DFT results

crystal; symmetry; theory; remark; result
tetragonal InRbTe2; I4/mcm, tetragonal; HSE06 hybrid DFT; -; "theoretical minimum vertical gap between the valence and conduction bands 2.17 eV; theoretical Eg (with SOC) 1.58 eV"
rhombohedral CdPoO3; R-3, rhombohedral; r2SCAN meta-GGA; -; "mass per unit volume 8.40 g/cm^3; energy above the convex hull of competing phases 25 meV/atom; atomization energy per atom 3.50 eV/atom"
monoclinic W2Ta2O11; C2/m, monoclinic; r²SCAN+rVV10; -; cell volume per atom 13.8 A^3/atom
triclinic Al14Ga8MnMg2Sr8Li7N31; P1, triclinic; r2SCAN meta-GGA; -; "mass per unit volume 4.30 g/cm^3; energy above the convex hull of competing phases 50 meV/atom; atomization energy per atom 4.64 eV/atom"
Th8Zn5Ga3Si10; P3m1; r2SCAN meta-GGA; -; "shear modulus 63 GPa; tensile modulus 158 GPa"
hexagonal sodium diselenide (21-30); P63/mmc, hexagonal; r²SCAN+rVV10; -; E_surf 0.45 J m-2
Tl7Ru8O28; R-3m; r2SCAN meta-GGA; -; formation energy per atom -1.01 eV/atom
NaLiO; P63/mmc; r2SCAN meta-GGA; -; bulk modulus B0 64 GPa
Ba2Sc4Os2SnGe; P4/nmm; DFT (PBEsol); -; net spin moment 0.00 μ_B/atom
orthorhombic Al4Cd2S7; Fmm2, orthorhombic; r²SCAN+rVV10; -; "shear modulus 23 GPa; tensile modulus 59 GPa"
kyawthuite (BiSbO4); C2/c; r2SCAN meta-GGA; -; formation energy per atom -1.52 eV/atom
monoclinic In2Au15Cu2Nb (3 2 -1); C2/m, monoclinic; r2SCAN meta-GGA; -; adsorption energy of intact H2 (r²SCAN) -0.57 eV
orthorhombic Ir5MnRe4; Pmma, orthorhombic; r²SCAN, from the Fermi surface; -; average plasma frequency ωp 3.89 eV
monoclinic RhCaO3; P21/m, monoclinic; r2SCAN meta-GGA; the magnetic order is undecided; "highest magnetic moment on any atom 0.56 μ_B; magnetic polarization J 0.21 T; Fermi-level spin polarization magnitude 100 %; E(lowest non-FM order) − E(FM) -1 meV per magnetic atom"
CaAs2O6; P-31m; HSE06 hybrid DFT; -; "theoretical minimum vertical gap between the valence and conduction bands 6.16 eV; mass per unit volume 4.60 g/cm^3"
monoclinic Sr3CuO6; P21/c, monoclinic; r²SCAN+U; -; net spin moment 0.00 μ_B/atom